Simulation summary

r²SCAN+rVV10 predicts that the reaction As-As + H2 → As-H + H-As of one molecule with one As-As bond in a-As2Se3 (at one 2.54 Å bond picked as typical, with the attacked As bonded to 2 Se and 1 As, and the leaving As to 2 Se and 1 As at angles of 86° and 96° to the bond, before the molecule comes) (remark: a learned potential made the glass) has a QTAIM charge of the attacked As center of 0.36 e and a partial charge (Bader) on the leaving As of 0.36 e.